Computed values

Within Boltzmann equation in PET-MAD, on a structure that the potential relaxed and DFT didn't, m-lanthanum orthovanadate (temperature: 300) is found to have an average κ_L at room temperature (MLIP, BTE) of 2.04 W/(m·K), a phonon thermal conductivity in the direction of highest conductivity at room temperature from Boltzmann transport calculations with an ML potential of 2.35 W/(m·K), a LTC in the most thermally resistive direction at room temperature from the phonon Boltzmann equation with MLIP force constants of 1.83 W/(m·K), an anisotropy factor κ_lat(max)/κ_lat(min) at room temperature from the BTE with MLIP force constants of 1.28, a κ_L,avg (300 K, isotopically pure, BTE, MLIP) of 2.05 W/(m·K) and a phonon ⟨Γ/ω⟩ at room temperature (MLIP, BTE) of 3.24 %.
Within Meep, on r2SCAN, the Mn-Ir-Al compound MnIr3Al2 [P-3m1, No. 164] is found to have a contrast for dense lines and spaces on the mask of 97.7 % and a reticle-induced offset in best focus between two pitches of 5.6 nm.
Within r2SCAN+rVV10, rutile NbO2 [P42/mnm] is found to have a net magnetic moment μ of 0.00 μ_B/atom.
KCo2S2 [I4/mmm] was studied in r²SCAN, where its mean atomic volume equals 18.4 Å^3/atom.
Within r²SCAN, Ni5SiTe2 [I4/mmm, No. 139] is found to have a phonon contribution to the resistivity at room temperature along the best-conducting axis of 25.59 μΩ·cm, a ratio of the largest to the smallest principal resistivity of 13.20, a Ziman resistivity ρ_e-ph at T = 77 K (r²SCAN) of 6.57 μΩ·cm, a r2SCAN relative temperature coefficient of the electron-phonon resistivity, d(ln ρ)/dT, at room temperature of 0.357 % per K, a τ_Drude (300 K, r2SCAN) of 11.9 fs and a r2SCAN plasma frequency of 3.33 eV.
The (1 1 0) facet of HgZn2Te3 (mercury zinc telluride) [Cmc21, No. 36] was studied in r²SCAN, where its surface energy γ equals 0.19 J m-2.
CuMg5O6 (copper magnesium oxide) [C2/m, No. 12] was studied in r2SCAN+U, where its highest magnetic moment on any atom equals 0.71 Bohr magnetons, its spontaneous magnetization equals 0.00 T and its energy advantage of parallel spin alignment over the best alternative arrangement equals -3 meV per magnetic atom.
Within r2SCANh, Na3AgAu2Se3 [Pnma] is found to have a ΔH_f of -0.76 eV atom⁻¹.
Within r²SCAN, lead(II) tungstate-III is found to have a bulk modulus B_0 of 48 GPa. Measurements on PbWO4 (I41/a) find a bulk modulus of 67 GPa.
Ti5In2C3 (titanium indium carbide) [R-3m, No. 166] was studied in GGA-PBEsol, where its phonon contribution to the resistivity at room temperature along the best-conducting axis equals 9.65 μΩ·cm, its ratio of the largest to the smallest principal resistivity equals 6.81, its phonon-limited electrical resistivity at 77 K from the Ziman formula equals 1.18 μΩ·cm, its phonon-limited TCR at room temperature equals 0.439 % per K, its τ_Drude(300 K) equals 32.4 fs and its plasma frequency (PBEsol) equals 3.35 eV.
Ba3SnS4 [R3m] was studied in r2SCAN+rVV10, where its bulk modulus B_0 equals 37 GPa.
Within r²SCAN, Hg4K3RbSb4Se2Te10 [Pm, No. 6] is found to have a phononic thermal conductivity κ_ph parallel to the crystallographic a axis at room temperature from the BTE at the r2SCAN level of 0.23 W/(m·K), a κ_L along b at room temperature (r2SCAN, phonon BTE) of 0.30 W/(m·K), a c-axis κ_lat at room temperature from first-principles Boltzmann transport (r²SCAN) of 0.29 W/(m·K), a cutoff MFP giving half of the total lattice thermal conductivity at room temperature by the BTE with the r2SCAN meta-GGA of 21.1 nm, an average LTC at room temperature excluding isotope scattering, from r2SCAN Boltzmann transport calculations of 0.27 W/(m·K) and a r2SCAN BTE 4ph share of heat-carrying phonon scattering at room temperature of 17.0 %.